C on O's site next to S on O's site in monoclinic HfO2 (P21/c) (in its lowest form at each charge) was studied in DFT-HSE06 (remark: the supercell may bias an open shell's anisotropy; not checked against measurements), where its minimum eigenvalue of the elastic dipole tensor P(q = +1), electron chemical potential at the VBM (positive for a defect that expands the host) equals 3.2 eV, its intermediate principal value of the elastic dipole tensor (positive = expansive) for charge state +1, Fermi level at the VBM equals 11.7 eV and its most positive principal value of the elastic dipole tensor for charge state +1, Fermi level pinned at the VBM (positive for an expansive defect) equals 16.7 eV.

Cl replacing C complexed with vanadium replacing Si in 4H-SiC (most stable configuration of each charge state) was studied in DD-r2SCAN (remark: not checked against measurements), where its minimum eigenvalue of the elastic dipole tensor P(q = +3), electron chemical potential at the VBM (positive for a defect that expands the host) equals -0.1 eV, its intermediate principal value of the elastic dipole tensor (positive = expansive) for charge state +3, Fermi level at the VBM equals 27.4 eV and its most positive principal value of the elastic dipole tensor for charge state +3, Fermi level pinned at the VBM (positive for an expansive defect) equals 28.0 eV.